Computed values

* Ba2H2Br3Cl (Pm): PET-MAD-S 1.6 (machine-learned potential) cell volume per atom 28 Å3/atom
* GaAlPAs (P3m1, no. 156), P-site Si (Si(P)), 1 in every 9 substituted: DFT (PBEsol) (remark: doubtful) net spin magnetization integrated over the cell 0.113 μ_B, highest spin moment of any atom 0.009 μ_B
* BaZrAs2O8 (P-3, no. 147), As-site Si (Si(As)), 1 in every 6 substituted: r2SCAN+D3(BJ) energy of substitution -2.5 eV
* Ti3MoC2N2 (C2): PET-OMAD-S (machine-learned potential) cell volume per atom 10 Å3/atom
* YAgSTe (P21, no. 4): DFT (r2SCAN) theoretical density 5.750 g/cm3, mean nearest-neighbor separation 2.700 angstrom, length of lattice vector a 4.363 angstrom, lattice parameter b 6.867 angstrom, lattice constant c 6.876 angstrom, interaxial angle β in the conventional cell 91.89 degrees
* Pd7SnP2Te2 (I4/mmm), As substituting for Te, 1 in 4: r2SCAN+SOC (remark: doubtful: the average over energy may be far from the value at the Fermi level itself, and can even change the other way) D(E) averaged from about 0.4 eV below to about 0.4 eV above E_F 0.370 states/eV per atom
* In3SbSe2 (I4/mmm, no. 139), neutral Sb antisite on the In site (Sb(In)) (next to 1 Sb and 5 Se), 30-site supercell, all Δμ = 0 relative to the elemental phases: DFT (PBEsol) defect formation enthalpy ΔH_f 0.8 eV
* BaSi6 (Cmcm, no. 63), Si-site In (In(Si)) (site 2 of 3), 1 in every 36 substituted: DFT (r2SCAN) length of lattice vector a 4.479 angstrom, lattice parameter b 10.50 angstrom, lattice constant c 12.15 angstrom, average distance from the dopant site to its 4 nearest neighbors 2.597 angstrom, volume change per atom 1.738 %